Calculated properties

H_i in a supercell of m-HfO2(010) between TiN(001) electrode slabs with an added 7.5 O per nm², 3.9 Å inside the electrode from interface 2, 9.4×10¹³ per cm² by DFT (PBEsol) (remark: one site in one model; only metastable here) -> Bader effective charge of the H atom (negative = electrons gained) 0.23 e